Simulation summary

crystal  case  functional  result
magnesium-doped ZrO2, antipolar orthorhombic phase (Pbca), 3.12% of cation sites doped, 1.56% of oxygen sites vacant as compensation  in-plane lattice fixed to the polar phase's (111) plane at -1% biaxial strain, most stable orientation of this phase, one Zr31MgO63 special quasirandom structure  r2SCAN+rVV10  ECN of Mg 5.8; d_mean(Mg), bond length 2.123 Å; ECN of Zr 6.8; d_mean(Zr), bond length 2.141 Å; ECN of O 3.4; d_mean(O), bond length 2.139 Å
monoclinic (P21/c) Hf0.5Zr0.5O2 with Mg on 6.25% of the cation sites and compensating vacancies on 3.12% of the O sites  clamped to the polar phase's (001) plane at 0% biaxial strain, in its own lowest orientation, one quasi-random Hf15Zr15Mg2O62 cell  r2SCAN+rVV10  ECN of Mg 5.7; d_mean(Mg), bond length 2.105 Å; ECN of Hf 6.6; d_mean(Hf), bond length 2.119 Å; ECN of Zr 6.5; d_mean(Zr), bond length 2.132 Å
monoclinic P21/c HfO2 with 3.12% cation-site Mg doping and 1.56% of O sites vacant for charge compensation  in-plane lattice fixed to the polar phase's (001) plane at -2% biaxial strain, most stable orientation of this phase, one Hf31MgO63 special quasirandom structure  r2SCAN+rVV10  ECN of Mg 5.8; d_mean(Mg), bond length 2.095 Å; ECN of Hf 6.6; d_mean(Hf), bond length 2.104 Å; ECN of O 3.4; d_mean(O), bond length 2.104 Å
magnesium-doped Hf0.5Zr0.5O2, antipolar orthorhombic phase (Pbca), 3.12% of cation sites doped, 1.56% of oxygen sites vacant as compensation  in-plane lattice fixed to the polar phase's (001) plane at 0% biaxial strain, most stable orientation of this phase, one Zr16Hf15MgO63 special quasirandom structure  r2SCAN+rVV10  ECN of Mg 5.9; d_mean(Mg), bond length 2.132 Å; ECN of Hf 6.7; d_mean(Hf), bond length 2.130 Å; ECN of Zr 6.8; d_mean(Zr), bond length 2.151 Å